Simulation summary

## Y4As3 (space group R-3m)
r²SCAN+rVV10 results
monolayer thickness excluding van der Waals radii: 9.75 angstrom
strain ε of the layer when freed from the bulk: -0.2 %
interlayer d-spacing of the bulk: 12.89 angstrom
minimum interatomic separation between neighbouring layers: 3.89 angstrom

## CuSe2Cl (space group P21/c)
r²SCAN+rVV10 results
monolayer thickness excluding van der Waals radii: 2.87 angstrom
interlayer d-spacing of the bulk: 5.05 angstrom
minimum interatomic separation between neighbouring layers: 3.33 angstrom

## PuSbOSe2 (space group P4/nmm)
r²SCAN+rVV10 results
monolayer thickness excluding van der Waals radii: 10.88 angstrom
strain ε of the layer when freed from the bulk: -0.3 %
interlayer d-spacing of the bulk: 13.88 angstrom
minimum interatomic separation between neighbouring layers: 3.33 angstrom

## niobium diselenide (space group P-3m1)
r²SCAN+rVV10 results
monolayer thickness excluding van der Waals radii: 3.29 angstrom
strain ε of the layer when freed from the bulk: 0.2 %
interlayer d-spacing of the bulk: 6.28 angstrom
minimum interatomic separation between neighbouring layers: 3.60 angstrom

## Pd3As2S8 (space group P-3m1)
r²SCAN+rVV10 results
monolayer thickness excluding van der Waals radii: 9.17 angstrom
strain ε of the layer when freed from the bulk: 0.0 %
interlayer d-spacing of the bulk: 7.44 angstrom
minimum interatomic separation between neighbouring layers: 3.47 angstrom

## Ir2S2BrCl (space group Pmm2)
r²SCAN+rVV10 results
monolayer thickness excluding van der Waals radii: 5.54 angstrom
interlayer d-spacing of the bulk: 7.63 angstrom
minimum interatomic separation between neighbouring layers: 3.61 angstrom

## ordered MnSe1.5S0.5 (space group Pm)
r²SCAN+rVV10 results
monolayer thickness excluding van der Waals radii: 2.86 angstrom
interlayer d-spacing of the bulk: 5.66 angstrom
minimum interatomic separation between neighbouring layers: 3.47 angstrom

## ZnS2O6F2 (space group P-3)
r²SCAN+rVV10 results
monolayer thickness excluding van der Waals radii: 6.23 angstrom
strain ε of the layer when freed from the bulk: -0.4 %
interlayer d-spacing of the bulk: 6.68 angstrom
minimum interatomic separation between neighbouring layers: 2.89 angstrom

## C10H18N2O6Zn2 (space group P2_1/c)
r²SCAN+rVV10 results
monolayer thickness excluding van der Waals radii: 7.95 angstrom
interlayer d-spacing of the bulk: 7.21 angstrom
minimum interatomic separation between neighbouring layers: 1.70 angstrom

## Ta2CSe2 (space group R-3m)
r²SCAN+rVV10 results
monolayer thickness excluding van der Waals radii: 5.84 angstrom
strain ε of the layer when freed from the bulk: 0.0 %
interlayer d-spacing of the bulk: 9.12 angstrom
minimum interatomic separation between neighbouring layers: 3.80 angstrom

## titanium dichloride (space group P-3m1)
r²SCAN+U+rVV10 results
monolayer thickness excluding van der Waals radii: 2.80 angstrom
strain ε of the layer when freed from the bulk: 0.0 %
interlayer d-spacing of the bulk: 5.79 angstrom
minimum interatomic separation between neighbouring layers: 3.68 angstrom

## zinc hexafluoroarsenate (space group P-1)
r²SCAN+rVV10 results
monolayer thickness excluding van der Waals radii: 6.85 angstrom
interlayer d-spacing of the bulk: 7.94 angstrom
minimum interatomic separation between neighbouring layers: 2.83 angstrom

## Sr2Ni2Ge (space group R-3m)
r²SCAN+rVV10 results
monolayer thickness excluding van der Waals radii: 4.90 angstrom
strain ε of the layer when freed from the bulk: 0.4 %
interlayer d-spacing of the bulk: 9.00 angstrom
minimum interatomic separation between neighbouring layers: 4.01 angstrom

## TaTeSe (space group P2_1/m)
r²SCAN+rVV10 results
monolayer thickness excluding van der Waals radii: 3.65 angstrom
interlayer d-spacing of the bulk: 6.71 angstrom
minimum interatomic separation between neighbouring layers: 3.79 angstrom

## niobium oxytrifluoride (space group Aem2)
r²SCAN+rVV10 results
monolayer thickness excluding van der Waals radii: 3.64 angstrom
interlayer d-spacing of the bulk: 4.05 angstrom
minimum interatomic separation between neighbouring layers: 2.68 angstrom

## KNbOBr4 (space group C2)
r²SCAN+rVV10 results
monolayer thickness excluding van der Waals radii: 3.61 angstrom
strain ε of the layer when freed from the bulk: 0.0 %
interlayer d-spacing of the bulk: 6.30 angstrom
minimum interatomic separation between neighbouring layers: 3.78 angstrom

## YPSe2S2 (space group P-1)
r²SCAN+rVV10 results
monolayer thickness excluding van der Waals radii: 5.61 angstrom
interlayer d-spacing of the bulk: 7.02 angstrom
minimum interatomic separation between neighbouring layers: 3.62 angstrom

## Nb2PS10 (space group P2_12_12)
r²SCAN+rVV10 results
monolayer thickness excluding van der Waals radii: 8.00 angstrom
interlayer d-spacing of the bulk: 7.19 angstrom
minimum interatomic separation between neighbouring layers: 3.25 angstrom

## SnS (space group P-1)
r²SCAN+rVV10 results
monolayer thickness excluding van der Waals radii: 2.91 angstrom
interlayer d-spacing of the bulk: 5.75 angstrom
minimum interatomic separation between neighbouring layers: 3.46 angstrom

## HfTaSe4 (space group P2/m)
r²SCAN+rVV10 results
monolayer thickness excluding van der Waals radii: 3.22 angstrom
strain ε of the layer when freed from the bulk: 0.0 %
interlayer d-spacing of the bulk: 6.39 angstrom
minimum interatomic separation between neighbouring layers: 3.78 angstrom

## YCl (space group R-3m)
r²SCAN+rVV10 results
monolayer thickness excluding van der Waals radii: 6.22 angstrom
strain ε of the layer when freed from the bulk: 0.0 %
interlayer d-spacing of the bulk: 9.20 angstrom
minimum interatomic separation between neighbouring layers: 3.69 angstrom

## NbVCSe2 (space group P3m1)
r²SCAN+rVV10 results
monolayer thickness excluding van der Waals radii: 5.72 angstrom
strain ε of the layer when freed from the bulk: 0.0 %
interlayer d-spacing of the bulk: 8.95 angstrom
minimum interatomic separation between neighbouring layers: 3.73 angstrom

## VCl3 (space group P-1)
r²SCAN+U+rVV10 results
monolayer thickness excluding van der Waals radii: 2.74 angstrom
interlayer d-spacing of the bulk: 5.77 angstrom
minimum interatomic separation between neighbouring layers: 3.61 angstrom

## CuAlTe2 (space group Pm)
r²SCAN+rVV10 results
monolayer thickness excluding van der Waals radii: 3.39 angstrom
strain ε of the layer when freed from the bulk: -0.3 %
interlayer d-spacing of the bulk: 6.31 angstrom
minimum interatomic separation between neighbouring layers: 4.07 angstrom